DFT results

We ran r2SCAN+rVV10 on La₂Si₃O₉ [P6₃/m] and found that its volume is 14.2 Å^3/atom. We ran r2SCAN on BaSrAlTaO₆ [F-43m] and found that its theoretical band gap is 4.15 eV.